First-principles data

low-density a-InGaZnO4 (ρ = 4.75 g/cm³), Ga atom (bonded to 4 O at 1.82 to 1.88 Å), defect-free, quenched sample 1 | r²SCAN (remark: such values missed their lab check; a learned potential made the glass) | ⁷¹Ga quadrupole coupling constant (C_Q): -13.4 MHz | EFG asymmetry parameter η: 0.86